Calculated properties

compound  space group  functional  result
Ba₂GaPt₄Zn₃  P4̄m2  r2SCAN  mean Bader basin volume (Ba) 23.9 Å³; mean Bader basin volume (Pt) 25.4 Å³; mean Bader basin volume (Zn) 14.1 Å³; mean Bader basin volume (Ga) 15.3 Å³
Ag₂CuSbSe₄  I4̄2m  r2SCAN+rVV10  mean Bader basin volume (Ag) 23.1 Å³; mean Bader basin volume (Cu) 15.2 Å³; mean Bader basin volume (Sb) 24.1 Å³; mean Bader basin volume (Se) 29.2 Å³